Calculated properties

When the tetragonal CaAu2Si2 (001) surface [I4/mmm] (outermost layer a half layer of Au, subsurface Si) is calculated with r²SCAN, the isotropic surface stress f (tensile positive) is -0.8 N/m. When the orthorhombic NbW5 (110) surface [Cmmm] (outermost layer a half layer of Nb, subsurface W) is calculated with r²SCAN, the isotropic surface stress f (tensile positive) is 3.2 N/m. We ran r²SCAN on the (100) surface of orthorhombic MoN (molybdenum mononitride) [Pnma] (outermost layer N, subsurface 2 Mo) and found that its isotropic surface stress f (tensile positive) is -0.8 N/m. We ran r²SCAN on the (10-11) surface of hexagonal Li3As (trilithium arsenide) [P6_3/mmc] (outermost layer Li, subsurface 2 Li) and found that its isotropic surface stress f (tensile positive) is 0.3 N/m.